Simulation summary

monoclinic gallium sesquioxide, lithium-calcium pair (Li$_{\mathrm{Ga}}$–Ca$_{\mathrm{Ga}}$), most favourable atomic arrangement for each defect charge / DD-r2SCAN (remark: the supercell may bias an open shell's anisotropy; not checked against measurements) / formation energy shift per percent of tensile biaxial (001) strain, q = -2, at E$_F$ = E$_V$ -298 meV/% / ∂E$_{form}$/∂ε for [100] uniaxial loading with free lateral relaxation, tensile strain positive, charge -2, Fermi energy at the VBM -69 meV/%
CH3CHCHC(CH3)O adsorbed on Al/Ru-terminated RuAl(110) / optB88-vdW//rev-vdW-DF2 (remark: the same calculation in rev-vdW-DF2 missed its lab check on binding energies) / harmonic Gibbs free energy of adsorption at 10 Pa and 200 °C -0.90 eV / harmonic Gibbs free energy of adsorption at 10 Pa and 300 °C -0.60 eV / harmonic Gibbs free energy of adsorption at 10 Pa and 400 °C -0.29 eV